LAK on r²SCAN geometries run on non-crystalline In–Ga–Zn oxide with [In]:[Ga]:[Zn] = 2:1:3, Ga atom (bonded to 4 O; 3.18 Å from the defect) at an O vacancy (charge 0; the missing O was bonded to 2 In, 1 Ga and 1 Zn; nearest metals In at 2.3 Å, In at 2.4 Å, Zn at 2.5 Å, Ga at 3.0 Å and Zn at 3.2 Å) (remark: such values missed their lab check; a learned potential made the glass) finished: C_Q(⁷¹Ga) = 19.2 MHz
LAK on r²SCAN geometries run on amorphous In-Ga-Zn oxide (In:Ga:Zn = 3:2:1), Ga atom (neighbours O at 1.81, 1.85 and 1.93 Å; H at 1.66 Å; nearest metal In at 3.16 Å; 1.66 Å from the defect) at an O vacancy holding one H (charge +1; as H on metal; the missing O was bonded to 2 In, 1 Ga and 1 Zn; nearest metals Ga at 1.9 Å, Zn at 2.1 Å, In at 2.3 Å, In at 2.7 Å and In at 3.2 Å) (remark: such values missed their lab check; a learned potential made the glass) finished: C_Q(⁷¹Ga) = -17.6 MHz, asymmetry ηQ of the quadrupole coupling tensor = 0.75
LAK on r²SCAN geometries run on amorphous GaZnO_x (Ga/Zn = 5/1), Ga atom (bonded to 5 O at 1.87 to 2.04 Å) (the lower in coupling of 2 such), defect-free, quenched sample 7 (remark: such values missed their lab check; a learned potential made the glass) finished: C_Q(⁷¹Ga) = -18.0 MHz
r2SCAN run on amorphous In-Ga-Zn oxide (In:Ga:Zn = 1:2:1), Ga atom (bonded to 4 O; to 5 O without the defect; 2.31 Å from the defect) at an O vacancy with one H 2.4 Å away (charge -1; as H on metal; the missing O was bonded to 3 Ga; the metals nearest to the vacant site are Ga at 1.4 Å, Zn at 2.0 Å, Ga at 2.3 Å, Zn at 3.0 Å and Ga at 3.2 Å) (remark: such values missed their lab check; a learned potential made the glass; metals trap two of the electrons, and in HSE06 such forms are almost never as stable as charge +1) finished: C_Q(⁷¹Ga) = -27.7 MHz, asymmetry ηQ of the quadrupole coupling tensor = 0.29
LAK on r²SCAN geometries run on amorphous InGaO_x (In/Ga = 1/5), Ga atom (bonded to 4 O at 1.83 to 1.91 Å) (the lower in coupling of 2 such), defect-free, quenched sample 5 (remark: such values missed their lab check; a learned potential made the glass) finished: C_Q(⁷¹Ga) = -16.3 MHz
HSE06 on r²SCAN geometries run on amorphous Ga-Zn oxide (Ga:Zn = 2:1), Ga atom (neighbours O at 1.78, 1.85 and 1.86 Å; H at 1.57 Å; nearest metal Zn at 2.83 Å; 1.57 Å from the defect) at an O vacancy holding two H (charge 0; as two H on metals; the missing O was bonded to 2 Ga and 1 Zn; nearest metals Ga at 1.7 Å, Zn at 1.8 Å, Ga at 2.1 Å, Ga at 3.0 Å and Ga at 3.3 Å) (remark: such values missed their lab check; a learned potential made the glass) finished: C_Q(⁷¹Ga) = 15.9 MHz, asymmetry ηQ of the quadrupole coupling tensor = 0.78
LAK on r²SCAN geometries run on non-crystalline In–Ga–Zn oxide with [In]:[Ga]:[Zn] = 1:1:4, Ga atom (bonded to 4 O; 3.23 Å from the defect) at interstitial H (charge -1; as a hydroxyl; nearest metals Zn at 2.5 Å, Zn at 2.5 Å, Zn at 2.5 Å, Zn at 2.8 Å and Ga at 3.2 Å) (remark: such values missed their lab check; a learned potential made the glass; it may ionize in a larger cell; metals trap two of the electrons, and in HSE06 such forms are almost never as stable as charge +1) finished: C_Q(⁷¹Ga) = 6.9 MHz
LAK on r²SCAN geometries run on amorphous InGaO_x (In/Ga = 1/2), Ga atom (bonded to 5 O; 3.91 Å from the defect) at an O vacancy holding one H (charge -1; as H on metal; the missing O was bonded to 1 In and 3 Ga; nearest metals Ga at 1.7 Å, Ga at 1.9 Å, Ga at 2.2 Å, In at 2.5 Å and Ga at 3.4 Å) (remark: such values missed their lab check; a learned potential made the glass; it may ionize in a larger cell; metals trap two of the electrons, and in HSE06 such forms are almost never as stable as charge +1) finished: C_Q(⁷¹Ga) = 15.4 MHz
LAK on r²SCAN geometries run on non-crystalline In–Ga–Zn oxide with [In]:[Ga]:[Zn] = 1:4:1, Ga atom (bonded to 4 O; 2.81 Å from the defect) at an O vacancy holding two H (charge +2; as one H on metal and a hydroxyl; the missing O was bonded to 3 Ga; nearest metals Ga at 1.5 Å, Zn at 2.9 Å, Ga at 3.0 Å, Ga at 3.0 Å and Ga at 3.0 Å) (remark: such values missed their lab check; a learned potential made the glass; includes a lasting rearrangement of the glass) finished: C_Q(⁷¹Ga) = 17.3 MHz
LAK on r²SCAN geometries run on amorphous In-Ga oxide (In:Ga = 3:1), Ga atom (neighbours O at 1.82, 1.83, 1.83 and 1.94 Å; nearest metal In at 3.06 Å; 3.17 Å from the defect) at interstitial H (charge +1; as a hydroxyl; nearest metals Ga at 2.5 Å, In at 2.5 Å, Ga at 2.7 Å, In at 2.7 Å and Ga at 3.0 Å) (remark: such values missed their lab check; a learned potential made the glass; includes a lasting rearrangement of the glass) finished: C_Q(⁷¹Ga) = 26.5 MHz, asymmetry ηQ of the quadrupole coupling tensor = 0.07
HSE06 on r²SCAN geometries run on a-InGaZnO₄ model prepared by cooling at 270 K/ps, Ga atom (bonded to 4 O; 3.40 Å from the defect) at an O vacancy with one H 4.6 Å away (charge +1; as H on metal; the missing O was bonded to 1 In and 3 Zn; the metals nearest to the vacant site are Zn at 1.9 Å, Zn at 2.3 Å, In at 2.6 Å, Zn at 2.9 Å and Ga at 3.2 Å) (remark: such values missed their lab check; a learned potential made the glass; includes a lasting rearrangement of the glass) finished: C_Q(⁷¹Ga) = 33.2 MHz
LAK on r²SCAN geometries run on amorphous Ga2O3, Ga atom (bonded to 5 O and 1 H; to 5 O without the defect; 1.90 Å from the defect) at interstitial H (charge -1; as H on metal; nearest metals Ga at 1.6 Å, Ga at 1.9 Å, Ga at 2.9 Å, Ga at 3.0 Å and Ga at 3.4 Å) (remark: such values missed their lab check; a learned potential made the glass; usually not the lowest form at this charge; includes a lasting rearrangement of the glass) finished: C_Q(⁷¹Ga) = -20.2 MHz
r2SCAN run on amorphous In-Ga-Zn oxide (In:Ga:Zn = 2:1:2), Ga atom (with a share of the trapped electrons; neighbours O at 1.85, 1.85 and 1.91 Å; nearest metal Zn at 2.72 Å; 1.6 Å from the defect) at an O vacancy (charge 0; the missing O was bonded to 1 In, 1 Ga and 1 Zn; nearest metals Ga at 1.6 Å, In at 1.6 Å, Zn at 2.0 Å, In at 3.3 Å and Zn at 3.4 Å) (remark: such values missed their lab check; a learned potential made the glass) finished: C_Q(⁷¹Ga) = 10.3 MHz, asymmetry ηQ of the quadrupole coupling tensor = 0.60
HSE06 on r²SCAN geometries run on amorphous In-Ga oxide (In:Ga = 2:1), Ga atom (bonded to 5 O; 3.89 Å from the defect) at an O vacancy holding one H (charge -1; as H on metal; the missing O was bonded to 4 In; nearest metals In at 2.1 Å, In at 2.2 Å, In at 2.3 Å, In at 2.4 Å and Ga at 2.7 Å) (remark: such values missed their lab check; a learned potential made the glass; it may ionize in a larger cell; metals trap two of the electrons, and in HSE06 such forms are almost never as stable as charge +1) finished: C_Q(⁷¹Ga) = -11.2 MHz
HSE06 on r²SCAN geometries run on amorphous InGaO_x (In/Ga = 1/1), Ga atom (bonded to 4 O; 2.66 Å from the defect) at interstitial H (charge -1; as H on metal; nearest metals In at 1.8 Å, In at 2.1 Å, Ga at 2.7 Å, In at 3.2 Å and Ga at 3.4 Å) (remark: such values missed their lab check; a learned potential made the glass; usually not the lowest form at this charge; includes a lasting rearrangement of the glass) finished: C_Q(⁷¹Ga) = -10.4 MHz
LAK on r²SCAN geometries run on amorphous GaZnO_x (Ga/Zn = 1/2), Ga atom (bonded to 4 O; 3.70 Å from the defect) at an O vacancy holding one H (charge -1; as H on metal; the missing O was bonded to 1 Ga and 3 Zn; nearest metals Zn at 1.8 Å, Zn at 1.9 Å, Zn at 1.9 Å, Ga at 2.3 Å and Zn at 3.2 Å) (remark: such values missed their lab check; a learned potential made the glass; metals trap two of the electrons, and in HSE06 such forms are almost never as stable as charge +1; the sign means little, as η is near 1) finished: C_Q(⁷¹Ga) = -13.1 MHz
r2SCAN run on amorphous In-Ga-Zn oxide (In:Ga:Zn = 2:3:1), Ga atom (bonded to 4 O; 3.40 Å from the defect) (the higher in coupling of 2 such) at an O vacancy holding one H (charge -1; as H on metal; the missing O was bonded to 2 In, 1 Ga and 1 Zn; nearest metals In at 2.1 Å, Zn at 2.1 Å, Ga at 2.3 Å, In at 2.9 Å and Ga at 3.4 Å) (remark: such values missed their lab check; a learned potential made the glass; it may ionize in a larger cell; metals trap two of the electrons, and in HSE06 such forms are almost never as stable as charge +1) finished: C_Q(⁷¹Ga) = 11.3 MHz, asymmetry ηQ of the quadrupole coupling tensor = 0.86
HSE06 on r²SCAN geometries run on non-crystalline In–Ga–Zn oxide with [In]:[Ga]:[Zn] = 5:1:6, Ga atom (bonded to 4 O; 2.57 Å from the defect) at an O vacancy (charge +2; the missing O was bonded to 3 In and 1 Ga; nearest metals In at 2.4 Å, In at 2.5 Å, Ga at 2.6 Å, In at 2.8 Å and Zn at 3.4 Å) (remark: such values missed their lab check; a learned potential made the glass; the sign means little, as η is near 1) finished: C_Q(⁷¹Ga) = -25.7 MHz
LAK on r²SCAN geometries run on amorphous In-Ga-Zn oxide (In:Ga:Zn = 1:1:2), Ga atom (with a share of the trapped electrons; neighbours O at 1.87, 1.90 and 1.90 Å; nearest metal Zn at 2.42 Å; 1.63 Å from the defect) at an O vacancy with one H 3.4 Å away (charge -1; as H on metal; the missing O was bonded to 1 Ga and 3 Zn; the metals nearest to the vacant site are Zn at 1.5 Å, Ga at 1.6 Å, Zn at 2.8 Å, Zn at 3.3 Å and Zn at 3.4 Å) (remark: such values missed their lab check; a learned potential made the glass; metals trap two of the electrons, and in HSE06 such forms are almost never as stable as charge +1) finished: C_Q(⁷¹Ga) = -20.7 MHz, asymmetry ηQ of the quadrupole coupling tensor = 0.64
LAK on r²SCAN geometries run on non-crystalline In–Ga–Zn oxide with [In]:[Ga]:[Zn] = 3:1:2, Ga atom (bonded to 4 O; 3.60 Å from the defect) at an O vacancy (charge 0; the missing O was bonded to 2 In, 1 Ga and 1 Zn; nearest metals In at 1.7 Å, Ga at 1.8 Å, In at 2.7 Å, Zn at 2.7 Å and Ga at 3.6 Å) (remark: such values missed their lab check; a learned potential made the glass) finished: C_Q(⁷¹Ga) = 21.1 MHz